{"compound": "LaPtCuGe2", "space_group": "I-4m2", "method": "r2SCAN", "real part of the dielectric function at 633 nm": 1.1, "ε_2 at 633 nm": 13}
{"compound": "Sr3MgIn3", "space_group": "C2/m", "method": "r2SCAN", "resistivity × MFP, worst axis [×10⁻¹⁶ Ω m²]": 46.6}
{"compound": "LaNb6Sn5", "space_group": "R-3m", "method": "r2SCAN", "ε″ (interband, 3 eV)": 17, "ε″ (interband, 5 eV)": 13}
{"compound": "K4Pa3NpO12", "space_group": "Im-3m", "method": "r2SCAN", "E above hull [meV per atom]": 11, "crystal binding energy relative to isolated atoms [eV/atom]": 6.32, "mass per unit volume [g/cm³]": 6.51, "formation energy E_f calculated with spin–orbit coupling (SOC) [eV/atom]": -3.291}
{"compound": "YNb2Fe2", "space_group": "I4/mmm", "method": "r2SCAN", "Y 4d PDOS at E_F (states/eV/Y atom)": 0.31, "Nb 4d PDOS at E_F (states/eV/Nb atom)": 0.40, "Fe 3d PDOS at E_F (states/eV/Fe atom)": 0.60}
{"compound": "C9H8ClNO3", "space_group": "P-1", "method": "r²SCAN + spin-orbit coupling", "r²SCAN energy gap with spin-orbit interaction [eV]": 3.24}
{"compound": "Sr2Au15Sb2", "space_group": "R-3m", "method": "r2SCAN", "DOS(E_F) [per eV per atom]": 0.30}
{"compound": "scheelite-type potassium tetraoxotechnetate(VII)", "method": "r2SCAN", "Tc–O nearest-neighbor distance [Å]": 1.72, "K–O nearest-neighbor distance [Å]": 2.78}